DFT results

compound & space group & case & functional & result \\
\hline
LiZnP & F-43m & at 4 GPa & PBEsol+D3(BJ) & electron effective mass 0.31 m₀ \\
MgCu2-type Al$_2$La & - & - & DFT (PBEsol) & volume per atom 21.8 Å³ per atom \\